Simulation summary

B2GP-PLYP-D3(BJ)//ωB97X-D3(BJ) run on gas-phase dissociative electron attachment e⁻ + Sn(OMe)3 → Sn(OMe)2 + OCH3⁻ (remark: not checked against measurements) finished: minimum energy thermochemically required for the reaction at 0 K = -0.35 eV
B2GP-PLYP-D3(BJ)//ωB97X-D3(BJ) run on electron-induced dipolar dissociation (DD) of an isolated Ta(NH2) molecule into Ta⁺ and [NH2]⁻ (remark: not checked against measurements; spin-contaminated; an atom's spin-orbit lowering may be too small) finished: minimum energy thermochemically required for the reaction at 0 K = 10.87 eV
r2SCAN-D4//ωB97X-D3(BJ) run on gas-phase electron-impact dissociative ionization e + SnCl3(NSi2H6) → SnCl2(NSi2H6)⁺ + Cl + 2e (remark: not checked against measurements) finished: minimum energy thermochemically required for the reaction at 0 K = 11.54 eV
PBE0-D3(BJ)//ωB97X-D3(BJ) run on gas-phase dissociative ionization e⁻ + HfMe(OMe) → HfMe⁺ + OCH3 + 2 e⁻ (remark: not checked against measurements) finished: minimum energy thermochemically required for the reaction at 0 K = 11.32 eV
ωB97M-V//ωB97X-D3(BJ) run on dissociative electron attachment to gas-phase CHFI yielding F⁻ and CHI (remark: not checked against measurements; a ground state's spin is unsure) finished: minimum energy thermochemically required for the reaction at 0 K = 1.51 eV
ωB97M-V//ωB97X-D3(BJ) run on gas-phase dissociative ionization e⁻ + Zr(iPr)(OMe)3 → Zr(OMe)3 + iPr⁺ + 2 e⁻ (remark: not checked against measurements) finished: minimum energy thermochemically required for the reaction at 0 K = 9.90 eV
B2GP-PLYP-D3(BJ)//ωB97X-D3(BJ) run on electron ionization of gaseous GaBr3(CO) with neutral loss of GaBr3 to leave CO⁺ and 2 free electrons (remark: not checked against measurements) finished: minimum energy thermochemically required for the reaction at 0 K = 14.32 eV
r2SCAN-D4//ωB97X-D3(BJ) run on gas-phase ion-pair formation e⁻ + SiH2(py) → SiH2⁻ + pyridine⁺ + e⁻, py: pyridine (remark: not checked against measurements) finished: minimum energy thermochemically required for the reaction at 0 K = 8.98 eV
PBE0-D3(BJ)//ωB97X-D3(BJ) run on gas-phase dissociative electron attachment e⁻ + Al(CH2Ph)Cl2 → AlCl2 + CH2Ph⁻ (remark: not checked against measurements) finished: minimum energy thermochemically required for the reaction at 0 K = 2.05 eV
ωB97M-V//ωB97X-D3(BJ) run on gas-phase dissociative electron attachment e⁻ + Ti(C5Me5)(OMe)2 → Ti(C5Me5)(OMe) + OCH3⁻ (remark: not checked against measurements) finished: minimum energy thermochemically required for the reaction at 0 K = 2.99 eV
r2SCAN-D4//ωB97X-D3(BJ) run on gas-phase dissociative electron attachment e⁻ + BuPO3H2 → CH2CH2P(O)(OH)2⁻ (rearranged) + C2H5, parent molecule: butylphosphonic acid (remark: not checked against measurements) finished: minimum energy thermochemically required for the reaction at 0 K = 0.08 eV
PBE0-D3(BJ)//ωB97X-D3(BJ) run on dissociative electron attachment to gas-phase InH2(AsH3) yielding H⁻ and InH(AsH3) (remark: not checked against measurements) finished: minimum energy thermochemically required for the reaction at 0 K = 0.93 eV
CCSD(T)//ωB97X-D3(BJ) run on gas-phase dissociative ionization e⁻ + SiH3Me → SiH3⁺ + CH3 + 2 e⁻ (remark: not checked against measurements) finished: minimum energy thermochemically required for the reaction at 0 K = 11.82 eV
r2SCAN-D4//ωB97X-D3(BJ) run on the gas-phase ion-pair formation e⁻ + MoCl(PMe3) → MoCl⁻ + PMe3⁺ + e⁻ (remark: not checked against measurements; a ground state's spin is unsure) finished: minimum energy thermochemically required for the reaction at 0 K = 8.04 eV
ωB97M-V//ωB97X-D3(BJ) run on the gas-phase dissociative electron attachment e⁻ + Se(SMe)2 → Se(SMe)⁻ + SMe (remark: not checked against measurements) finished: minimum energy thermochemically required for the reaction at 0 K = 0.29 eV
PBE0-D3(BJ)//ωB97X-D3(BJ) run on gas-phase dissociative electron attachment e⁻ + Mo(dmae) → Mo⁻ + dmae, dmae: 2-dimethylaminoethoxo (remark: not checked against measurements) finished: minimum energy thermochemically required for the reaction at 0 K = 2.72 eV
CCSD(T)//ωB97X-D3(BJ) run on gas-phase ion-pair formation e⁻ + AsHEt → AsH⁻ + C2H5⁺ + e⁻ (remark: not checked against measurements) finished: minimum energy thermochemically required for the reaction at 0 K = 9.40 eV
PBE0-D3(BJ)//ωB97X-D3(BJ) run on gas-phase dissociative electron attachment e⁻ + W(OMe)3 → W(OMe)2⁻ + OCH3 (remark: not checked against measurements) finished: minimum energy thermochemically required for the reaction at 0 K = 3.49 eV
PBE0-D3(BJ)//ωB97X-D3(BJ) run on gas-phase electron-impact dissociative ionization e + TiF3 → TiF2⁺ + F + 2e (remark: not checked against measurements) finished: minimum energy thermochemically required for the reaction at 0 K = 14.10 eV
r2SCAN-D4//ωB97X-D3(BJ) run on gas-phase dissociative electron attachment e⁻ + GeMe2(NMe2) → GeMe(NMe2) + CH3⁻ (remark: not checked against measurements) finished: minimum energy thermochemically required for the reaction at 0 K = 1.56 eV
CCSD(T)//ωB97X-D3(BJ) run on the gas-phase ion-pair formation e⁻ + OCH3 → HCHO⁺ + H⁻ + e⁻, parent molecule: methoxy radical (remark: not checked against measurements) finished: minimum energy thermochemically required for the reaction at 0 K = 10.98 eV
PBE0-D3(BJ)//ωB97X-D3(BJ) run on dissociative electron attachment to gas-phase BCl2I yielding I⁻ and BCl2 (remark: not checked against measurements) finished: minimum energy thermochemically required for the reaction at 0 K = 0.44 eV
ωB97M-V//ωB97X-D3(BJ) run on dissociative attachment process e + RuOCl4 → Cl + RuOCl3⁻ in the gas phase (remark: not checked against measurements; unsure, as CCSD(T) disagrees) finished: minimum energy thermochemically required for the reaction at 0 K = -2.69 eV
B2GP-PLYP-D3(BJ)//ωB97X-D3(BJ) run on gas-phase ion-pair formation e⁻ + GaMe2(NHtBu) → GaMe(NHtBu)⁺ + CH3⁻ + e⁻ (remark: not checked against measurements) finished: minimum energy thermochemically required for the reaction at 0 K = 9.04 eV